B3LYP-D4/C-PCM predicts that the fifth transition state in the aqueous cleavage of the Si-Si bond of SiHF2-SiH3 (a cluster model of silicon) by NH2O⁻ (3 further explicit waters, etchant at 1 mol/L, associative path; at this point: H transfer) has a Si–Si distance to the leaving group of 5.408 Å and a magnitude of the imaginary frequency ν‡ of 1109 1/cm.